Calculated properties

Cd(OH)Cl in P63mc by r²SCAN+rVV10 -> mass per unit volume 4.65 g/cc, E_compound − E_competing phases -36 meV per atom, cohesion energy 3.29 eV atom⁻¹
B1 O3 Y1 in R-3c, rhombohedral by HSE06 -> calculated lowest direct bandgap 7.08 eV
LaNd3Ag4Cl16 in P-4, (101) surface by r²SCAN+rVV10 -> surface energy σ 0.36 J m-2
pyrochlore Sm2Ge2O7 by r²SCAN+rVV10 (remark: 4f moments left out) -> total magnetic moment per atom 0.00 μB per atom
chalcopyrite CuBTe2, interstitial hydrogen by the study of a defect (r²SCAN, against HSE06's band edges) -> defect formation enthalpy at mid-gap E_F under the growth conditions most favourable to the defect 0.92 eV
spinel ZnIn2O4 in Fd-3m by r²SCAN -> total magnetic moment per atom 0.00 μB per atom
Ir2 Sn1 Te1 Ti2 in I-42d, tetragonal by r²SCAN -> mass per unit volume 10.38 g/cc, E_compound − E_competing phases -39 meV per atom, cohesion energy 5.68 eV atom⁻¹
Ni4 Si1 Sm1 in Cmmm, orthorhombic by r²SCAN -> E_f -0.56 eV atom⁻¹